DFT results

When TaW5Re (space group Fmm2) is calculated with GGA-PBEsol, the heat of formation is 0.01 eV atom⁻¹. When YMn2B6 (space group Immm) is calculated with r²SCAN, the heat of formation is -0.54 eV atom⁻¹. We ran r²SCAN on Pt10FeNi (space group P2/m) (remark: not the ground state) and found that its heat of formation is -0.07 eV atom⁻¹. When Ti2Pt6B (space group Fm-3m) is calculated with DFT-LDA (remark: doubtful: it includes the strain energy of another functional's geometry), the heat of formation is -0.57 eV atom⁻¹. We ran SevenNet-l3i5 (machine-learned potential) on RbSO4F (space group P-1) and found that its heat of formation is -1.33 eV atom⁻¹. We ran MACE-MPA-0 (machine-learned potential) on Gd4BiSbC4 (space group P4/mmm) and found that its heat of formation is 0.24 eV atom⁻¹. When Y2RePt3Si4 (space group P-4m2) is calculated with DFT-LDA, the heat of formation is -1.04 eV atom⁻¹. We ran GGA-PBEsol on CuNiO2 (space group R-3m) and found that its heat of formation is -0.76 eV atom⁻¹. We ran GGA-PBEsol on ScGeNO2 (space group Imma) and found that its heat of formation is -1.80 eV atom⁻¹. We ran r²SCAN on Hf5Cd4Al (space group P4/mmm) and found that its heat of formation is -0.08 eV atom⁻¹. We ran GGA-PBEsol on CdMoF6 (space group P63/mmc) and found that its heat of formation is -2.12 eV atom⁻¹. We ran HSE on Zr4N5 (space group C2/m) and found that its heat of formation is -1.73 eV atom⁻¹. When CrCoF6 (space group R-3) is calculated with r2SCAN+rVV10, the heat of formation is -2.65 eV atom⁻¹. When LaCo2Ga2 (space group P4/nmm) is calculated with GGA-PBEsol, the heat of formation is -0.38 eV atom⁻¹. We ran r²SCAN on Zn2HgSe2Te (space group Cm) and found that its heat of formation is -0.56 eV atom⁻¹. We ran LAK on Lu2CS (space group R-3m) (remark: doubtful: it includes the strain energy of another functional's geometry) and found that its heat of formation is -1.51 eV atom⁻¹. We ran TM on HfZr5Se6 (space group P-62m) and found that its heat of formation is -1.04 eV atom⁻¹. We ran GGA-PBEsol on Mg3WAu12 (space group P4/mmm) and found that its heat of formation is -0.13 eV atom⁻¹. We ran SevenNet-l3i5 (machine-learned potential) on YFe2CoC (space group P4/mmm) and found that its heat of formation is -0.19 eV atom⁻¹. When CaMgHg2Al2 (space group P-3m1) is calculated with GGA-PBEsol, the heat of formation is -0.30 eV atom⁻¹. We ran r²SCAN on CrSn3 (space group I4/mmm) and found that its heat of formation is 0.29 eV atom⁻¹. We ran rVV10 on C7H7NO3S (space group P-1) and found that its heat of formation is -0.21 eV atom⁻¹. When SnCd3Se4 (space group I4/mmm) is calculated with RPA@r2SCAN, the heat of formation is -0.57 eV atom⁻¹. When Bi8TeSe3S2 (space group Pm) is calculated with SevenNet-0 (machine-learned potential) (remark: doubtful: it includes the strain energy of another functional's geometry), the heat of formation is -0.25 eV atom⁻¹. When Co2Cu4AgMg (space group Pmm2) is calculated with MACE-MPA-0 (machine-learned potential), the heat of formation is 0.19 eV atom⁻¹. When LiVIrAl (space group F-43m) is calculated with r²SCAN, the heat of formation is -0.67 eV atom⁻¹. When TiNb2Ir4Al (space group R-3m) is calculated with WC (remark: doubtful: it includes the strain energy of another functional's geometry), the heat of formation is -0.57 eV atom⁻¹. We ran OFR2 on Y3Ni2AgAl3 (space group P-62m) (remark: doubtful: it includes the strain energy of another functional's geometry) and found that its heat of formation is -0.52 eV atom⁻¹. When In3CuAl3Ge2 (space group P-62m) is calculated with MS-PBEl, the heat of formation is 0.04 eV atom⁻¹. We ran r²SCAN on B8N3As4Sb (space group P3m1) and found that its heat of formation is 0.29 eV atom⁻¹. When LuNbS4 (space group C2/c) is calculated with SevenNet-0 (machine-learned potential), the heat of formation is -1.23 eV atom⁻¹. We ran r²SCAN on cubic GeTe and found that its heat of formation is 0.00 eV atom⁻¹. As measured, GeTe (R3m) has a formation enthalpy of -32.64 kJ/mol, or -0.16912 eV/atom (298 K).